First-principles data

Within GGA-PBEsol, Ge2 Hf1 Si2 V2 Zr1 in Pmm2 (uniaxial strain ε = -1.5% along [001]) is found to have a maximum distance from Zr to its first-shell neighbors of 2.931 Å and an average transverse strain of 0.524 %.
Within GGA-PBEsol, the hafnium zirconium oxide HfZrO₄ in P2₁ (ε_biax = +1.5% in the (010) plane) is found to have a maximum distance from Zr to its first-shell neighbors of 2.279 Å and a strain perpendicular to the (010) plane of -0.929 %.
Hf2ZrSnO8 in Cmmm (at 6 GPa) was studied in GGA-PBE, where its maximum distance from Zr to its first-shell neighbors equals 2.105 Å and its volumetric strain equals -2.843 %.
Within GGA-PBE, Zr2NTe in Pmm2 (-1.5% biaxial strain in the (100) plane) is found to have a maximum distance from Zr to its first-shell neighbors of 2.468 Å and a strain perpendicular to the (100) plane of 0.529 %.
Within GGA-PBEsol, the hafnium zirconium titanium oxide Hf₂ZrTiO₈ in Pm (uniaxial strain ε = -1.2% along [001]) is found to have a maximum distance from Zr to its first-shell neighbors of 2.296 Å and an average transverse strain of 0.449 %.
Within GGA-PBE, C1 N3 Zr4 in Cmmm (uniaxial strain ε = +1% along [001]) is found to have a maximum distance from Zr to its first-shell neighbors of 2.333 Å and an average transverse strain of -0.247 %.
the hafnium zirconium niobium oxide Hf₂ZrNbO₈ in Pmm2 (uniaxial strain ε = +2% along [100]) was studied in GGA-PBEsol, where its maximum distance from Zr to its first-shell neighbors equals 2.087 Å and its average transverse strain equals -0.624 %.
Within GGA-PBEsol, the hafnium zirconium titanium oxide HfZrTi₂O₈ in C222 (uniaxial strain ε = +3.6% along [001]) is found to have a maximum distance from Zr to its first-shell neighbors of 2.149 Å and an average transverse strain of -1.469 %.
HfZr5N6 in C2/m (+1% biaxial strain in the (100) plane) was studied in GGA-PBEsol, where its maximum distance from Zr to its first-shell neighbors equals 2.320 Å and its strain perpendicular to the (100) plane equals -0.621 %.
Within r²SCAN, the zirconium nickel silicide ZrNiSi₂ in Pmc2₁ (ε_biax = +1% in the (100) plane) is found to have a maximum distance from Zr to its first-shell neighbors of 3.120 Å and a strain perpendicular to the (100) plane of -1.049 %.
Within r²SCAN, the zirconium oxide ZrO₂ in Pca2₁ (uniaxial strain ε = -1.2% along [100]) is found to have a maximum distance from Zr to its first-shell neighbors of 2.260 Å and an average transverse strain of 0.303 %.